Sn4Ge7Pb (space group P3m1); r²SCAN; B_0: 53 GPa
Al5PAs2Sb2 (space group Imm2); PET-OMat-S (machine-learned potential); B_0: 61 GPa